When ZnSiP2 (I-42d) is measured, the size of the birefringence is 0.007 (at 2066 nm, 300 K) and the refractive index is 3.06 (at 900 nm, in the basal plane, 300 K).
Task: estimate the r2SCANh, of the electrons alone, at long wavelengths result for chalcopyrite-type zinc silicon diphosphide.
Answer: refractive index anisotropy (Δn) 0.010 and n 2.988

Q: What does HSE06, on the structure from r2SCAN+U, of the electrons alone, at long wavelengths give for Sc4V2O9 in P-3c1, No. 165?
A: The refractive index anisotropy (Δn) is 0.072 and the n is 2.101.